{"compound": "OH-terminated amorphous HfO2 (6.7 OH nm⁻²)", "system": "surface Hf atom (bonded to 6 O, and to O of the adsorbate; 3.2 Å below the adsorbate-free surface's top heavy atom) beside intact adsorbed HCOOH, surface concentration Γ = 0.84 nm⁻²", "method": "PBEsol ΔSCF on r2SCAN+rVV10 geometries", "remark": "its lab check passed, but had no case like this; one small patch, and a learned potential made the glass; its calibration, in a metal, may not carry over; at best metastable, as a reacted form is lower; less sure for a transition metal in a compound", "core-level Hf 4f7/2 binding energy (from the vacuum level of the adsorbate-free surface, calibrated to one measured line) [eV]": 20.56}
{"compound": "wurtzite GaN", "space_group": "P63mc", "system": "O on N's site next to interstitial F, charge 0, atom: F with 5 Ga at 1.89 to 2.42 Å, 1 O at 2.22 Å and 4 N at 2.38 to 2.45 Å, part of the defect", "method": "r2SCAN ΔSCF", "remark": "such values missed their lab check, which had only other elements", "core-level F 1s binding-energy shift (relative to F on N's site at charge +2) [eV]": -2.86, "initial-state part of the F 1s shift (relative to F on N's site at charge +2) [eV]": -3.31, "final-state (screening) part of the F 1s shift (relative to F on N's site at charge +2) [eV]": 0.45}
{"compound": "gaseous SeCl(SH)", "system": "name: chloro(sulfanyl)selenium", "method": "ωB97M-V without VV10//ωB97X-D3(BJ)", "remark": "not checked against measurements", "mean static electronic polarizability [Å³]": 9.81}
{"compound": "gas-phase reaction Nb(OMe)5 + NH3 → Nb(NH2)(OMe)4 + MeOH", "method": "transition-state theory on r2SCAN-D4//PBE0-D3(BJ)", "remark": "not checked against measurements; the saddle lies below the separated products; the barrier from the reactants' complex may be much higher", "log10 of the rate per molecule in s⁻¹ under 100 Pa of the co-reactant (200 °C)": 0.7, "log10 of the rate per molecule in s⁻¹ under 100 Pa of the co-reactant (300 °C)": 0.9, "log10 of the rate per molecule in s⁻¹ under 100 Pa of the co-reactant (400 °C)": 1.0}
{"compound": "Ru(dmpd)2 adsorbed on Ru(0001)", "system": "dmpd: 2,4-dimethylpentadienyl", "method": "rev-vdW-DF2", "remark": "this method missed its lab check on binding energies", "harmonic free energy of adsorption at 10 Pa (200 °C) [eV]": 0.19, "harmonic free energy of adsorption at 10 Pa (300 °C) [eV]": 0.48, "harmonic free energy of adsorption at 10 Pa (400 °C) [eV]": 0.76}
{"compound": "wurtzite AlN with 16.7% B on the cation sublattice", "system": "cell and ions relaxed to zero stress, one Al40B8N48 SQS cell, single ferroelectric domain", "method": "r2SCAN+rVV10", "remark": "not checked against measurements", "piezoelectric constant e33 [C/m²]": 1.18, "piezoelectric constant e31 [C/m²]": -0.46, "piezoelectric constant e15 [C/m²]": -0.13, "piezoelectric constant e31,f of a clamped film [C/m²]": -0.81}
{"compound": "sublimation 1/2 Zn2(C6H12NS2)4(s) → ZnC12H24N2S4(g) (C6H12NS2 has SMILES CCN(C(=S)[S-])C(C)C)", "system": "2 formula units per primitive cell of the P21/c molecular crystal", "method": "PBE0-D4//rev-vdW-DF2", "remark": "the same calculation in rev-vdW-DF2 missed its lab check on differences between like compounds", "static sublimation energy (no vibrations) [kJ/mol]": 150.4, "sublimation enthalpy at 298 K [kJ/mol]": 147.8}
{"compound": "ZrAl", "space_group": "Cmcm", "system": "carbon interstitial", "method": "DFT-PBEsol", "remark": "not checked against measurements", "formation energy relative to that of C's most stable site (extreme Zr-rich limit, where a native defect costs no energy) [eV]": 0.00, "formation energy relative to that of C's most stable site (extreme Al-rich limit, where a native defect costs no energy) [eV]": 0.00, "formation energy relative to that of C's most stable site (chemical potentials midway between their two extremes) [eV]": 0.00}
{"compound": "H-Si(111) surface with each top Si atom singly terminated", "system": "etch step (*Si)GeHCl2 + HCl(g) → *SiH + GeHCl3(g) (HCl breaking the last Ge-Si back bond), computational cell spanning 1.15 nm² in the surface plane", "method": "transition-state theory on HSE06-D3(BJ)//r2SCAN+rVV10 with a CCSD(T) cluster correction", "remark": "r2SCAN+rVV10 missed its lab check on barriers", "log10 of the rate of crossing the barrier in s⁻¹ (from the gas at 1 Torr, per free site, 25 °C)": -31.8, "log10 of the rate of crossing the barrier in s⁻¹ (from the gas at 1 Torr, per free site, 250 °C)": -17.0, "log10 of the rate of crossing the barrier in s⁻¹ (from the gas at 1 Torr, per free site, 600 °C)": -9.0, "log10 of the rate constant of crossing the barrier in s⁻¹ (from the adsorbed state, 25 °C)": -26.1, "log10 of the rate constant of crossing the barrier in s⁻¹ (from the adsorbed state, 250 °C)": -10.0}
{"compound": "a-InGaZnO (In:Ga:Zn = 2:1:1)", "system": "Ga atom (bonded to 4 O; 2.95 Å from the defect) at interstitial H (charge -1; as H on metal; nearest metals In at 1.8 Å, Zn at 2.0 Å, In at 2.8 Å, In at 2.9 Å and Ga at 2.9 Å)", "method": "DFT (r2SCAN)", "remark": "not checked against measurements; a learned potential made the glass; usually not the lowest form at this charge; without the cell's charged background, about 0.2 eV higher per unit of positive charge; with the core hole its sign may differ", "initial-state Ga 1s binding-energy shift (relative to its element's mean in the defect-free film) [eV]": -0.46, "initial-state Ga 1s binding-energy shift (relative to the same atom without the defect) [eV]": -0.11}
{"compound": "c-boron nitride", "system": "pair made of a vacant boron site and a vacant nitrogen site, charge +2, spin 1, about C3v symmetry, nucleus: B with 4 N at 1.53 to 1.58 Å, 1.53 Å from the atom with the most spin, mean of 3 alike", "method": "r2SCAN on HSE06 geometries", "net spin on the atom (in its Voronoi cell) [electrons]": -0.009}
{"compound": "V_O+NH near the interface of amorphous Al2O3 on amorphous InGaZnO4", "system": "0.4 angstroms inside the Al2O3 (amorphous) from interface 2", "method": "TASK", "remark": "one site in one model; shallow levels aren't counted; the passivant doesn't stay bonded at the defect; includes a wider rearrangement of the stack; a charge that is stable in HSE06 wasn't tried in r2SCAN", "stable charge with the Fermi level at the VBM of amorphous InGaZnO4 [e]": 4, "stable charge with the Fermi level at the CBM of amorphous InGaZnO4 [e]": 0.00}
{"compound": "β-silicon nitride", "system": "pair made of an aluminum substitutional on silicon and a vacant nitrogen site, net charge -1, electron spin 1/2, host N site with 3 bonds to Si averaging 1.73 Å, symmetry close to Cs", "method": "r2SCAN on HSE06 geometries", "net spin on all the Al atoms [electrons]": 0.09, "net spin on all the N atoms [electrons]": 0.29, "net spin on all the Si atoms [electrons]": 0.62}
{"compound": "a CuInP2S6-type monolayer of CuInP2S6", "system": "at +1% biaxial strain, uniform polarization reversal at fixed lattice, starting with the dipole pointing up, s is the path length over all atoms", "method": "r2SCAN+rVV10", "remark": "not checked against measurements", "height of the mobile cation above the layer's middle at s = 0.28 Å [Å]": 1.13, "height of the mobile cation above the layer's middle at s = 0.65 Å [Å]": 0.83, "height of the mobile cation above the layer's middle at s = 1.02 Å [Å]": 0.51, "height of the mobile cation above the layer's middle at s = 1.45 Å [Å]": 0.23, "height of the mobile cation above the layer's middle at s = 1.69 Å [Å]": 0.14, "height of the mobile cation above the layer's middle at s = 1.95 Å [Å]": 0.00}
{"compound": "adsorbate-free wurtzite-type ZnO(10-10)", "system": "O atom (in MoO2; bonded to Mo, and to Zn of the surface; one of 2 alike) of the adsorbed product of the step MoO2Cl* → MoO2* + Cl* (earlier: MoO2Cl2 dissociates at its bond to Cl), surface concentration Γ = 0.75 nm⁻²", "method": "r2SCAN ΔSCF on r2SCAN+rVV10 geometries", "remark": "not checked against measurements; the product may have lower forms", "core-level O 1s binding-energy shift (relative to O bonded to Mo in gaseous MoO2Cl2) [eV]": -3.20, "initial-state part of the O 1s shift (relative to O bonded to Mo in gaseous MoO2Cl2) [eV]": -1.78, "final-state (screening) part of the O 1s shift (relative to O bonded to Mo in gaseous MoO2Cl2) [eV]": -1.42}
{"compound": "melt-quenched amorphous InGaZnO4 (quench rate 270 K/ps)", "system": "hydroxyl's O at interstitial H (charge +1)", "method": "LAK with a full core hole on r2SCAN geometries", "remark": "such values missed their lab check; a learned potential made the glass; some sites include a lasting rearrangement of the glass", "scatter (1σ) of the shift of the centroid of the O K-edge absorption (over 16 sites) [eV]": 0.31, "shift of the centroid of the O K-edge absorption (relative to the same atom without the defect, mean over the 3 sites where it's bonded to 2 In and 1 Zn) [eV]": 0.99, "shift of the centroid of the O K-edge absorption (relative to the same atom without the defect, mean over the 3 sites where it's bonded to 1 In and 1 Ga) [eV]": 1.09, "shift of the centroid of the O K-edge absorption (relative to the same atom without the defect, mean over the 3 sites where it's bonded to 1 In, 1 Ga and 1 Zn) [eV]": 1.26}